Calculated properties

r²SCAN predicts that CsKNaSb [P-3m1] has a mean electron mass of 0.18 electron masses. GGA-PBEsol gives Pb2ZnS2Se [Cmc21] (-1.5% biaxial strain in the (001) plane) a mean electron mass of 0.36 electron masses. GGA-PBEsol gives dibarium trisilicate (Ba₂Si₃O₈) [P2₁] ((001) plane strained biaxially by +1.5%) a mean electron mass of 0.45 electron masses. r²SCAN gives CsTaAs2O8 [C2/m] (+1% biaxial strain in the (010) plane, other dimensions held) a mean electron mass of 1.02 electron masses. r²SCAN predicts that HgAgSI [Pmma] ((001) plane strained biaxially by +0.8%) has a mean electron mass of 0.26 electron masses. r2SCAN+D4 predicts that C₆H₄N₂O₄ [P2₁/c] (at 3 gigapascals) has a mean electron mass of 2.22 electron masses. GGA-PBEsol predicts that indium orthoniobate (InNbO₄) [P2/c] (ε_[100] = +0.8%, uniaxial) has a mean electron mass of 1.08 electron masses. r²SCAN predicts that SrBaSTe [R3m] has a mean electron mass of 0.41 electron masses. HSE gives SnGaCuSe₄ [I-4] a mean electron mass of 0.17 electron masses. MVS predicts that AlSc₂Y₃N₆ [Pmm2] has a mean electron mass of 0.28 electron masses. SCAN predicts that Ga₂Mg₂O₅ [P6₃/mmc] (cell parameters taken from Mg₂In₂O₅) has a mean electron mass of 0.24 electron masses. WC gives LaGeNbO₆ [P-31c] a mean electron mass of 1.11 electron masses. HSE predicts that nickel(II) selenite (NiSeO₃) [Pnma] ((001) plane strained biaxially by -4.5%) (remark: not the ground state) has a mean electron mass of 1.13 electron masses. GGA-PBEsol predicts that ZrSrSeO₆ [P312] has a mean electron mass of 0.57 electron masses. LDA gives PbIn₂Cl₂Br₂ [C2/m] ((001) plane strained biaxially by -1.2%) a mean electron mass of 0.60 electron masses. vdW-DF gives Mo₂MgCaN₆ [P1] (+2% biaxial strain in (010), no Poisson relaxation) a mean electron mass of 0.85 electron masses.